Q: What does r2SCAN meta-GGA give for the (10-10) face of Mo3Ta4W2 in P-3m1 (15.6 Å film)?
A: The mean distance to the nearest neighbour is 2.681 Å, the distance between the film's outermost nuclei is 14.15 Å and the shortest distance between two atoms is 2.494 Å.

Task: estimate the HSE06 hybrid DFT result for the (10-10) face of Br3CsMg in P6_3/mmc (13.1 Å film).
Answer: mean distance to the nearest neighbour 2.882 Å, distance between the film's outermost nuclei 10.96 Å and shortest distance between two atoms 2.643 Å

Task: estimate the r²SCAN+rVV10 result for a free-standing 2D crystal of AlGe2O6Ta in R3 (2 layers).
Answer: mean distance to the nearest neighbour 1.925 Å, height between the outermost atoms 10.69 Å and mean spacing of the layers 6.559 Å

Task: estimate the DFT (PBEsol) result for the (110) face of HfMn2Nb in P4/mmm (6.5 Å film).
Answer: mean distance to the nearest neighbour 2.585 Å, distance between the film's outermost nuclei 4.595 Å and shortest distance between two atoms 2.493 Å

Q: What does r2SCAN meta-GGA give for the (100) face of Au2BaGaSi in P4/nmm (4.5 Å film)?
A: The mean distance to the nearest neighbour is 2.611 Å, the distance between the film's outermost nuclei is 3.212 Å and the shortest distance between two atoms is 2.407 Å.

Task: estimate the r2SCAN meta-GGA result for the (001) face of GeNiTa2 in P2_1/m (13.1 Å film).
Answer: mean distance to the nearest neighbour 2.451 Å, distance between the film's outermost nuclei 11.24 Å and shortest distance between two atoms 2.318 Å

Q: What does DFT (PBEsol) give for the (001) face of ErGaPd in Pnma (3.8 Å film)?
A: The mean distance to the nearest neighbour is 2.578 Å, the distance between the film's outermost nuclei is 2.800 Å and the shortest distance between two atoms is 2.507 Å.

Task: estimate the DFT (PBEsol) result for the (10-10) face of rhombohedral Po (6.9 Å film).
Answer: mean distance to the nearest neighbour 3.098 Å, distance between the film's outermost nuclei 5.002 Å and shortest distance between two atoms 3.067 Å

Q: What does r2SCAN meta-GGA give for the (010) face of Cd2CuGaS4 in Cm (3.9 Å film)?
A: The mean distance to the nearest neighbour is 2.260 Å, the distance between the film's outermost nuclei is 3.143 Å and the shortest distance between two atoms is 2.195 Å.

Task: estimate the HSE06 hybrid DFT result for the (10-10) face of AsI6Li2Tl in R-3 (8.3 Å film).
Answer: mean distance to the nearest neighbour 2.771 Å, distance between the film's outermost nuclei 9.873 Å and shortest distance between two atoms 2.595 Å

Q: What does DFT (PBEsol) give for a (110) film of Y2NiZn (about 10 Å thick, with Sc for the outermost Y)?
A: The mean distance to the nearest neighbour is 2.637 Å, the height between the outermost atoms is 7.006 Å and the distance from a replaced site to the nearest atom of the rest of the film is 2.488 Å.

Q: What does r2SCAN meta-GGA give for the (010) face of Co2NiSi2Ti in P2_1/m (5.4 Å film)?
A: The mean distance to the nearest neighbour is 2.286 Å, the distance between the film's outermost nuclei is 3.829 Å and the shortest distance between two atoms is 2.220 Å.

Q: What does DFT (PBEsol) give for a (11-20) film of CoNiCu3 (about 7 Å thick, with Ru for the outermost Co)?
A: The mean distance to the nearest neighbour is 2.402 Å, the height between the outermost atoms is 6.214 Å and the distance from a replaced site to the nearest atom of the rest of the film is 2.356 Å.

Q: What does DFT (PBEsol) give for a (111) surface slab of Cu3Sn (about 9 Å thick, with Al for the outermost Sn)?
A: The mean distance to the nearest neighbour is 2.589 Å, the height between the outermost atoms is 6.530 Å and the distance from a replaced site to the nearest atom of the rest of the film is 2.660 Å.

Q: What does r2SCAN meta-GGA give for the (10-10) face of Cu2GaZr in P6_3/mmc (7.2 Å film)?
A: The mean distance to the nearest neighbour is 2.510 Å, the distance between the film's outermost nuclei is 5.788 Å and the shortest distance between two atoms is 2.406 Å.

Q: What does r2SCAN meta-GGA give for the (10-10) surface of Ti4Ru in R-3m (5.1 Å film)?
A: The mean distance to the nearest neighbour is 2.502 Å, the distance between the film's outermost nuclei is 4.127 Å and the shortest distance between two atoms is 2.357 Å.

Q: What does HSE06 hybrid DFT give for the (110) face of fergusonite LuNbO4 (4.7 Å film)?
A: The mean distance to the nearest neighbour is 1.914 Å, the distance between the film's outermost nuclei is 4.070 Å and the shortest distance between two atoms is 1.805 Å.

Task: estimate the r2SCAN meta-GGA result for the (010) surface of Au4Cu5Zn in C2/m (5.8 Å film).
Answer: mean distance to the nearest neighbour 2.614 Å, distance between the film's outermost nuclei 4.011 Å and shortest distance between two atoms 2.556 Å

Q: What does r2SCAN meta-GGA give for the (010) face of CuLa2Mg4Pt in Amm2 (8.7 Å film)?
A: The mean distance to the nearest neighbour is 2.755 Å, the distance between the film's outermost nuclei is 6.628 Å and the shortest distance between two atoms is 2.668 Å.

Task: estimate the r2SCAN meta-GGA result for the (010) face of Co3Si in Cmcm (11.0 Å film).
Answer: mean distance to the nearest neighbour 2.338 Å, distance between the film's outermost nuclei 9.499 Å and shortest distance between two atoms 2.308 Å

Task: estimate the DFT (PBEsol) result for the (10-10) face of InNi3 in P6_3/mmc (9.1 Å film).
Answer: mean distance to the nearest neighbour 2.456 Å, distance between the film's outermost nuclei 7.721 Å and shortest distance between two atoms 2.338 Å

Task: estimate the r2SCAN meta-GGA result for the (010) face of AuInNiSn in C2/m (4.1 Å film).
Answer: mean distance to the nearest neighbour 2.567 Å, distance between the film's outermost nuclei 3.154 Å and shortest distance between two atoms 2.519 Å

Q: What does HSE06 hybrid DFT give for the (100) face of HfS4Ti in P2_1 (11.6 Å film)?
A: The mean distance to the nearest neighbour is 2.387 Å, the distance between the film's outermost nuclei is 10.90 Å and the shortest distance between two atoms is 2.219 Å.

Q: What does DFT (PBEsol) give for a (11-20) surface slab of AgIn2Ni2 (about 9 Å thick, with Pd for the outermost Ag)?
A: The mean distance to the nearest neighbour is 2.548 Å, the height between the outermost atoms is 6.852 Å and the distance from a replaced site to the nearest atom of the rest of the film is 2.540 Å.

Q: What does r2SCAN meta-GGA give for the (001) face of Co4Ge6Mg in I-42m (4.3 Å film)?
A: The mean distance to the nearest neighbour is 2.392 Å, the distance between the film's outermost nuclei is 3.708 Å and the shortest distance between two atoms is 2.312 Å.

Q: What does r2SCAN meta-GGA give for the (010) face of Co6CuNi3 in Amm2 (12.3 Å film)?
A: The mean distance to the nearest neighbour is 2.417 Å, the distance between the film's outermost nuclei is 11.02 Å and the shortest distance between two atoms is 2.363 Å.

Q: What does HSE06 hybrid DFT give for the (100) face of LiNa3O5W in P-1 (10.4 Å film)?
A: The mean distance to the nearest neighbour is 1.984 Å, the distance between the film's outermost nuclei is 10.39 Å and the shortest distance between two atoms is 1.801 Å.

Task: estimate the HSE06 hybrid DFT result for the (010) face of AlGaPSb in Cm (10.2 Å film).
Answer: mean distance to the nearest neighbour 2.422 Å, distance between the film's outermost nuclei 9.042 Å and shortest distance between two atoms 2.299 Å

Task: estimate the r2SCAN meta-GGA result for the (110) face of GeLaPd2Sb in P4/nmm (6.7 Å film).
Answer: mean distance to the nearest neighbour 2.665 Å, distance between the film's outermost nuclei 4.813 Å and shortest distance between two atoms 2.418 Å

Task: estimate the r2SCAN meta-GGA result for the (11-20) surface of HfTaCN in P3m1 (4.6 Å film).
Answer: mean distance to the nearest neighbour 2.056 Å, distance between the film's outermost nuclei 3.046 Å and shortest distance between two atoms 1.986 Å

Task: estimate the DFT (PBEsol) result for the (110) face of CuFeHf2 in P4/mmm (4.4 Å film).
Answer: mean distance to the nearest neighbour 2.497 Å, distance between the film's outermost nuclei 2.227 Å and shortest distance between two atoms 2.458 Å

Q: What does r2SCAN meta-GGA give for the (100) face of Al3V5 in I-4m2 (5.5 Å film)?
A: The mean distance to the nearest neighbour is 2.570 Å, the distance between the film's outermost nuclei is 3.921 Å and the shortest distance between two atoms is 2.427 Å.